Within PBE+D3(BJ), a neutral selenium antisite on the tungsten site (SeW) in WMoSe4 (P-6m2) (24-atom cell, μi = μi(pure element)) is found to have a formation enthalpy of 4.8 eV.

the (11-20) Cd2Zn3S5 surface (R3m) (thickness t = 3.9 Å) was studied in GGA-PBEsol, where its electron affinity equals 3.6 eV.